First-principles data

- Pt3CdNa4O8 [C2/m]: DFT-r2SCAN zz component of the Cd electric-field-gradient tensor in its principal axis system 24.5 ×10²¹ V/m², quadrupole asymmetry parameter for cadmium 0.17
- AgPtPd [P3m1]: DFT-r2SCAN zz component of the Pd electric-field-gradient tensor in its principal axis system -3.56 ×10²¹ V/m², quadrupole asymmetry parameter for palladium 0.00, magnitude of CQ(Pd) 56.8 MHz, highest nuclear quadrupole resonance frequency of palladium 17.0 MHz, zz component of the Ag electric-field-gradient tensor in its principal axis system -3.63 ×10²¹ V/m², quadrupole asymmetry parameter for silver 0.00
- BiCmV2O8 [I-4m2]: DFT-r2SCAN zz component of the Bi electric-field-gradient tensor in its principal axis system 8.90 ×10²¹ V/m², quadrupole asymmetry parameter for bismuth 0.00, magnitude of CQ(Bi) 90.8 MHz, highest nuclear quadrupole resonance frequency of bismuth 15.1 MHz
- AlAgZr2 [I4/mmm]: DFT-r2SCAN zz component of the Zr electric-field-gradient tensor in its principal axis system 1.64 ×10²¹ V/m², quadrupole asymmetry parameter for zirconium 0.00, magnitude of CQ(Zr) 6.97 MHz, highest nuclear quadrupole resonance frequency of zirconium 2.09 MHz, zz component of the Ag electric-field-gradient tensor in its principal axis system 1.97 ×10²¹ V/m², quadrupole asymmetry parameter for silver 0.00